DFT results

1. HfTiSb (P4/nmm): LDA formation energy -0.59 eV/atom
2. Ta2Ni3Ir (R-3m): SevenNet-l3i5 (machine-learned potential) formation energy -0.34 eV/atom
3. TiCrSi3C5 (P3m1): HSE06 formation energy -0.01 eV/atom
4. LuZnPO (R-3m): LDA formation energy -2.01 eV/atom
5. ScPd2Au (P4/mmm): BEEF-vdW formation energy -0.79 eV/atom
6. Sc2SbSe (P-6m2): optPBE-vdW formation energy -1.29 eV/atom
7. CdZn2S3 (P31m): OFR2 (remark: doubtful: it includes the strain energy of another functional's geometry) formation energy -0.83 eV/atom
8. YCoP2 (I-4m2): TM formation energy -1.01 eV/atom